Computed values

When Zr(NEtMe)4 adsorbed on α-cristobalite SiO2(101) with 4.9 single silanols per nm² (molecular adsorption, coverage 0.61 nm⁻²) is calculated with r2SCAN+rVV10 (remark: this method missed its lab check; at best metastable, as a reacted form is lower in r2SCAN+rVV10), the adsorption energy (negative if bound) is -1.15 eV.
We ran RPBE-D3//r2SCAN+rVV10 on CH2 on a Si(100)-(2×1) slab whose dimer atoms each carry one H (molecular adsorption, coverage 0.85 nm⁻²) (remark: not checked against measurements; at best metastable, as a reacted form is lower in r2SCAN+rVV10; a bond of the surface opens) and found that its adsorption energy (negative if bound) is -1.74 eV.
We ran r2SCAN+rVV10//rev-vdW-DF2 on Mo(CO)6 adsorbed on Mo(110) precovered with 9.1 CO per nm² (1.75 nm² cell) (remark: the same calculation in rev-vdW-DF2 missed its lab check on clean surfaces) and found that its adsorption energy (negative if bound) is -2.86 eV and its change in adsorption energy from the clean surface (positive if weaker) is 2.40 eV.
We ran HSE06-D3//r2SCAN+rVV10 on H2O on hydroxyl-covered α-Al2O3 (1-102) with μ1-OH and bridging OH densities of 4.1 and 4.1 nm⁻², respectively (molecular adsorption, coverage 0.82 nm⁻²) (remark: not checked against measurements) and found that its adsorption energy (negative if bound) is -1.98 eV.
When AlMe2Cl adsorbed on a free monolayer of MoS2, with one top S in 16 missing (molecular adsorption, coverage 0.72 nm⁻²) is calculated with HSE06-D3//r2SCAN+rVV10 (remark: not checked against measurements; counts from the monomer, though the vapour can be largely dimers), the adsorption energy (negative if bound) is -0.97 eV.
We ran optB88-vdW//rev-vdW-DF2 on Ni(dmap)2 adsorbed on Ni/Si-terminated NiSi(111) (dmap: 1-dimethylamino-2-propoxide) (remark: the same calculation in rev-vdW-DF2 missed its lab check; some starts fell apart, so it may be short-lived) and found that its adsorption energy (negative if bound) is -2.79 eV and its formation energy (against Ni(s), CH4(g), H2O(g), NH3(g) and H2(g)) is 6.77 eV.
We ran RPBE//rev-vdW-DF2 on SiHF3 adsorbed on the Rh (211) facet (remark: the same calculation in rev-vdW-DF2 missed its lab check; some starts fell apart, so it may be short-lived) and found that its adsorption energy (negative if bound) is 0.14 eV and its formation energy (against HF(g), SiH4(g) and H2(g)) is -3.38 eV.
We ran RPBE//rev-vdW-DF2 on the Mo2N(001) slab (β phase, Mo/N termination) with CH3Cl adsorbed (remark: the same calculation in rev-vdW-DF2 missed its lab check) and found that its adsorption energy (negative if bound) is -0.12 eV and its formation energy (against CH4(g), HCl(g) and H2(g)) is 0.81 eV.